[DD-RSH-CAM] Y6WO12 (R-3), +2.4% uniaxial strain along [0001], other dimensions held: calculated band gap = 6.08 eV
[DFT-PBEsol] YTl2BiSe3S (Pm): hole mass (harmonic mean over directions) = 0.361 m_e, shear modulus (Hill average) = 24.04 GPa, Young's modulus (Hill average) = 61.18 GPa, highest zone-centre vibration of the computed cell = 219.3 cm⁻¹, energy of mixing from YTl2BiS4 and YTl2BiSe4 in the P2/m structure = -1.124 meV/atom, Poisson's ratio (Hill average) = 0.272
[HISS+SOC] BaCaNi2Si2 (P4mm): calculated band gap = 0.00 eV
[BEEF-vdW] Hf6NiGa2 (P-62m): density of states within about 0.2 eV of the Fermi level = 1.032 states/eV per atom
[r2SCAN+D3(BJ)] S (elemental sulfur) (P3_221), +2.4% shear strain between [1-100] and [11-20]: energy relative to the unstrained cell = 0.275 meV/atom, shear stress = 0.158 GPa
[HSE06+D3(BJ)] OsHBr6 (C2/m), at 4 GPa: net magnetic moment = 0.00 μB/atom
[DFT-PBEsol] Cs5AuO2Te (P4/mmm) (remark: doubtful): hole mass (harmonic mean over directions) = 1.665 m_e
[r2SCAN+D3(BJ)] PdSe2Br6 (P-1), at 1 GPa (remark: without LO-TO splitting): highest zone-center phonon frequency = 282 cm-1